DFT results

GGA-PBE gives Hf6NiSb2 (hafnium nickel antimonide) (space group P-62m) a density of states N(E) averaged over approximately EF ± 0.4 eV of 0.609 states/eV per atom.